Calculated properties

Compound & Symmetry & Case & experiment & Theory & Remark & Result \\
\hline
MoRe$_{3}$S$_{4}$Te$_{4}$ & #160 & neutral Mo$_{Te}$ defect (next to 3 Re), relative to the pure elements, supercell of 24 atoms & - & r2SCAN meta-GGA & doubtful: it includes the strain energy of another functional's geometry & E$_{form}$ 3.07 eV \\
ordered W$_{0.25}$Mo$_{0.75}$S$_{2}$ & #25 & As$_{S}$ defect (site 3 of 4), 1 out of 16 & - & DFT (PBE) & doubtful: it includes the strain energy of another functional's geometry & substitution energy E$_{sub}$ 2.02 eV \\
baddeleyite-type HfO$_{2}$ & - & (0 0 1) surface plane, 13.2 Å thin film & - & DFT (PBEsol) & - & ionization potential (IP) 7.12 eV \\
ZnCdTi3O8 & R3m & - & - & HSE06 hybrid DFT & - & theoretical band gap 3.56 eV \\
rock-salt CsCl & Fm-3m & (110) surface, 9.7 Å film & CsCl (Pm-3m): ionisation energy 7.71 eV (photoelectric threshold) & DFT (PBEsol) & - & ionization potential (IP) 5.55 eV \\
wurtzite SeZn & - & (10$\bar{1}$0) surface plane, 13.8 Å thin film & bulk SeZn (wurtzite, P63mc): band gap 2.83 eV & PBEsol+D3(BJ) & - & theoretical band gap 1.57 eV \\
L12 HfRh$_{3}$ & - & Sc$_{Hf}$ defect, 1 out of 8 & - & r2SCAN meta-GGA & - & lattice constant a 3.912 Å; average bond length at the dopant site (12 nearest neighbors) 2.773 Å; atomic volume change ΔΩ/Ω$_{0}$ -0.054 % \\
HfSe$_{6}$TaZr & #8 & - & - & PBE+D3(BJ) & - & DOS near E$_{F}$ (about ±0.2 eV) 0.320 states/eV per atom \\
α-cristobalite GeO$_{2}$ & #92 & (0 0 1) surface plane, 10.8 Å thin film & - & rSCAN & doubtful: it includes the strain energy of another functional's geometry & surface formation energy 1.71 J m⁻² \\
CRuTiV & #164 & - & - & DFT (PBEsol) & - & elastic constant C$_{33}$ 452.3 GPa; elastic constant C$_{44}$ 31.55 GPa \\
CoHfSi & #216 & (1 1 0) surface plane, 10.2 Å thin film & - & DFT (PBE) & - & DOS near E$_{F}$ (about ±0.2 eV) 0.872 states/eV per atom; maximum atom-resolved spin moment 0.000 μB \\
PbSe$_{2}$Ta & #187 & (11$\bar{2}$0) surface plane, 8.5 Å thin film & - & DFT (PBEsol) & - & surface formation energy 1.00 J m⁻² \\
ordered MoS$_{0.5}$Te$_{1.5}$ & #156 & neutral V$_{Te}$ defect (site 2 of 3), relative to the pure elements, supercell of 24 atoms & - & DFT (PBEsol) & doubtful: it includes the strain energy of another functional's geometry & E$_{form}$ 2.88 eV \\
AlF$_{5}$Fe & #71 & (1 0 0) surface plane, 5.4 Å thin film & - & DFT (PBE) & - & mean nearest-neighbour distance 1.824 Å; extent of the slab's atomic coordinates along the surface normal 4.253 Å; minimum atomic pair distance r$_{min}$ 1.733 Å \\
GaN$_{3}$Sc$_{2}$ & #139 & - & - & revTPSS & - & V/N 11.0 Å^3/atom \\
full-Heusler AlFe$_{2}$Nb & #225 & Ta$_{Nb}$ defect, 1 out of 8 & - & DFT (PBE) & - & substitution energy E$_{sub}$ -0.21 eV \\